First-principles data

MACE-MPA-0 (machine-learned potential) gives RbYOS (Pmm2) a formation energy per atom of -2.12 eV/atom.

PET-OMat-S (machine-learned potential) predicts that CuCo (Pmmn) has a formation energy per atom of 0.11 eV/atom.

PET-OMAD-S (machine-learned potential) gives Sr<sub>2</sub>CsAsI<sub>2</sub> (P-6m2) a formation energy per atom of -1.45 eV/atom.

DFT (PBEsol) gives Hf2ZrGeO8 (Pmm2) a formation energy per atom of -3.05 eV/atom.